Computed values

At the DFT-HSE06 level, In2CdSeS3 (space group P1) (remark: doubtful: it includes the strain energy of another functional's geometry) shows an energy relative to the composition-weighted average of CdIn2Se4 and CdIn2S4 in their I-4 forms of 1.602 meV/atom.